Compound, Symmetry, Case, Method, Remark, Result
Ga₃Al₂N₂P₃, No. 8, "neutral V_{Ga} center (site 2 of 3), supercell size: 30 atoms", r²SCAN, "doubtful: the moment doesn't fit the electron count, so bands are partly filled on this k-mesh", net spin moment of the cell 1.149 μB; largest spin moment on one atom 0.287 μB
Rb₂PtTe₂, No. 12, "Bi_{Pt} center, on 1 of 7 sublattice sites", PBEsol, -, net spin moment of the cell 1 μB; largest spin moment on one atom 0.250 μB
2H delafossite CuAlO₂, -, "Pd_{Al} center, on 1 of 8 sublattice sites", r²SCAN, -, net spin moment of the cell 1.003 μB; largest spin moment on one atom 0.648 μB
Mo2S2SeTe, -, "P substituting for Se in a sheet, 1 in 6", r²SCAN, -, net spin moment of the cell 1 μB; largest spin moment on one atom 0.209 μB
Y₂ZrO₅, No. 15, "neutral V_{Y} center, supercell size: 32 atoms", optPBE-vdW, -, net spin moment of the cell 3.001 μB; largest spin moment on one atom 0.708 μB
chalcopyrite CuGaTe₂, -, "Mo_{Ga} center, on 1 of 10 sublattice sites", PBEsol, -, net spin moment of the cell 1 μB; largest spin moment on one atom 0.683 μB
C40 CrSi₂, -, "neutral V_{Si} center, supercell size: 27 atoms", optB88-vdW, "doubtful: the moment doesn't fit the electron count, so bands are partly filled on this k-mesh", net spin moment of the cell 3.178 μB; largest spin moment on one atom 0.620 μB
cubic diamond (C), -, "Ga_{C} center, on 1 of 54 sublattice sites", WC, doubtful, net spin moment of the cell 0.399 μB; largest spin moment on one atom 0.047 μB
MgCdZn6O8, Pm, "neutral Zn vacancy (site 1 of 6), 32-atom cell", PBEsol, "doubtful: the moment doesn't fit the electron count, so bands are partly filled on this k-mesh", net spin moment of the cell 1.737 μB; largest spin moment on one atom 0.325 μB
In₈P₃As₅, No. 160, "neutral V_{P} center (site 2 of 3), supercell size: 48 atoms", r²SCAN+D4, doubtful, net spin moment of the cell 0.333 μB; largest spin moment on one atom 0.037 μB
ZnS, No. 156, "Bi_{S} center (site 7 of 8), on 1 of 24 sublattice sites", PBEsol, "doubtful: the moment doesn't fit the electron count, so bands are partly filled on this k-mesh", net spin moment of the cell 0.750 μB; largest spin moment on one atom 0.211 μB
trirutile ZnTa₂O₆, -, "Cr_{Zn} center, on 1 of 4 sublattice sites", r²SCAN+rVV10, -, net spin moment of the cell 3.927 μB; largest spin moment on one atom 2.937 μB
pyrochlore La₂Sn₂O₇, -, "Rh_{Sn} center, on 1 of 8 sublattice sites", r²SCAN, -, net spin moment of the cell 1 μB; largest spin moment on one atom 0.640 μB
Tl₂AlF₅, No. 63, "Pb_{Tl} center, on 1 of 8 sublattice sites", PBEsol, -, net spin moment of the cell 1 μB; largest spin moment on one atom 0.166 μB
Mg₂Cd₃S₄Te, No. 119, "Ga_{Cd} center (next to 4 S), on 1 of 15 sublattice sites", r²SCAN, doubtful, net spin moment of the cell 0.250 μB; largest spin moment on one atom 0.054 μB
double perovskite Cs₂NaSbCl₆, -, "neutral V_{Sb} center, supercell size: 40 atoms", PBEsol, doubtful: two programs disagree under PBEsol, net spin moment of the cell 1 μB
B₂AsP, No. 115, "neutral V_{As} center, supercell size: 32 atoms", r²SCAN+rVV10, -, net spin moment of the cell 1 μB; largest spin moment on one atom 0.108 μB
YBiV2O8, I-4m2, "H substituting for O (site 2 of 2), 4.17% H", r²SCAN+D3(BJ), -, net spin moment of the cell 1 μB
In₂Ga₄P₅Sb, No. 8, "neutral V_{In} center (next to 4 P), supercell size: 36 atoms", optPBE-vdW, doubtful, net spin moment of the cell 0.449 μB; largest spin moment on one atom 0.048 μB
BiN₉, No. 2, "neutral V_{Bi} center, supercell size: 40 atoms", optB88-vdW, -, net spin moment of the cell 2.984 μB; largest spin moment on one atom 0.291 μB
ZnMn2SnO6, R3, "Se substituting for O (3-fold site), 1 in 24", SCAN+rVV10, -, net spin moment of the cell 32 μB; largest spin moment on one atom 3.995 μB
MgSc₂Mn, No. 123, "neutral Sc_{Mg} center, supercell size: 32 atoms", HSE06, doubtful, net spin moment of the cell 23.2 μB
InGaPAs, No. 115, "Ge_{P} center (next to 4 In), on 1 of 8 sublattice sites", r²SCAN, doubtful, net spin moment of the cell 0.266 μB; largest spin moment on one atom 0.065 μB
CsVN₂, No. 227, "Zr_{V} center, on 1 of 8 sublattice sites", PBEsol, doubtful, net spin moment of the cell 0.097 μB; largest spin moment on one atom 0.005 μB
NaLi2InF6, R3, "neutral Li vacancy (site 2 of 2), 40-atom cell", vdW-DF2, -, net spin moment of the cell 1 μB; largest spin moment on one atom 0.073 μB
rutile SnO₂, No. 136, "Ag_{Sn} center, on 1 of 8 sublattice sites", LDA, doubtful, net spin moment of the cell 0.500 μB; largest spin moment on one atom 0.166 μB
YMnGeO₅, No. 2, "Al_{Ge} center, on 1 of 4 sublattice sites", r²SCAN+rVV10, -, net spin moment of the cell 1 μB; largest spin moment on one atom 3.348 μB
Li4Sr3Si2N6, C2/m, "neutral Si vacancy, 45-atom cell", PBEsol+D3, "doubtful: the moment doesn't fit the electron count, so bands are partly filled on this k-mesh", net spin moment of the cell 3.541 μB; largest spin moment on one atom 0.784 μB
Sr₃VSi₂O₈, No. 164, "As_{Si} center, on 1 of 6 sublattice sites", PBEsol, -, net spin moment of the cell 8 μB; largest spin moment on one atom 1.972 μB
Sr₃SiO₅, No. 130, "Re_{Sr} center (6-fold site), on 1 of 12 sublattice sites", r²SCAN, -, net spin moment of the cell 5 μB
Na2MnSiO4, Pc, "neutral O vacancy (site 2 of 4), 32-atom cell", r²SCAN, -, net spin moment of the cell 20 μB; largest spin moment on one atom 4.178 μB
ZrTiGe2O8, Cm, "neutral H interstitial, 36-atom cell", MS1, -, net spin moment of the cell 1 μB; largest spin moment on one atom 0.805 μB